First-principles data

## ordered Zn0.375Cd0.625S0.5Se0.25Te0.25 in Cm, No. 8
r²SCAN results
cell volume per atom: 26 Å^3/atom

## ordered TiSi0.5Ge0.5 in P2_1/m, No. 11, substitutional Ta impurity at the Ti site (site 1 of 4), 1 in 16
GGA-PBEsol results
density of states within about 0.4 eV of the Fermi energy: 0.453 states/eV per atom